gaseous CH3CH(OH)CH2NCH2; PBE0-D3(BJ); permanent electric dipole moment: 2.94 D; E(HOMO): -7.59 eV; computed HOMO–LUMO energy gap: 6.80 eV; vibrational energy at 0 K: 342.9 kJ mol⁻¹; S° at 298 K: 346 J/(mol K)
free pair of neutral potassium and barium atoms, spin-polarized (unrestricted), lowest state found; scalar-relativistic CCSD(T) (remark: unlike r2SCAN's); twice the total spin projection (2S_z) at 1.4 Å: 1
α-cristobalite SiO2(101) with 4.9 single silanols per nm², O atom (in BClHO; bonded to H and B; accepting an H bond from O, donating an H bond to O) of the adsorbed product of the step O-BCl2* + H2O → O-BCl(OH)* + HCl (earlier: BCl3 binds at O-H and loses Cl as HCl), coverage 0.61 per nm²; HSE06 ΔSCF on r2SCAN+rVV10 geometries (remark: not checked against measurements; the product may have lower forms); O 1s binding energy shift relative to O bonded to 2 H in gas-phase H<sub>2</sub>O: -1.12 eV
silicon substituting for cobalt at the Σ5 (310)[001] symmetric tilt grain boundary in fluorite CoSi<sub>2</sub>, cobalt site, 0.2 Å from the GB plane, single antisite in a boundary cell of 0.89 nm²; r2SCAN meta-GGA (remark: not checked against measurements); E<sub>seg</sub> relative to a substitutional site in bulk CoSi<sub>2</sub> (negative if bound): -1.24 eV
wurtzite GaN alloyed with Be and Sn at 25% and 25% of the cation sites, respectively, unstressed, disorder represented by a single Ga<sub>24</sub>Be<sub>12</sub>Sn<sub>12</sub>N<sub>48</sub> quasirandom cell; r2SCAN+rVV10; crystallographic density: 5.981 g/cm^3; effective polar optical phonon frequency in the plane normal to c: 504 cm-1; ω<sub>eff</sub>,∥ of the polar phonons (∥ c): 493 cm-1
cubic Nb (Im-3m, #229), C<sub>i</sub> migration, at the highest-energy saddle point for 3D diffusion, C coordinated by 4 Nb; r2SCAN meta-GGA (remark: rough, from a coarse k-mesh); relaxation volume: 10.0 Å³
gaseous [LiH]2, name: lithium hydride dimer; binary-encounter-Bethe (BEB) theory on Hartree-Fock orbitals with an ωB97M-V threshold (remark: not checked against measurements); σ<sub>max</sub> (total electron-impact ionization): 5.62 Å²; electron energy at the ionization cross section maximum: 41 eV
CF<sub>2</sub> on the Si<sub>0.5</sub>Ge<sub>0.5</sub>(100) surface bearing OH on Si and H on Ge of every dimer in the alternate-side configuration, coverage 0.82 per nm², reacted: its C on 1 Ge and 1 Si, inserted into a surface bond, and in the surface 1 Ge-Si bond opened; RPBE-D3//r2SCAN+rVV10 (remark: not checked against measurements; one random arrangement of the alloy; other products may be lower); reactive adsorption energy relative to the gas-phase molecule (negative = exothermic): -2.18 eV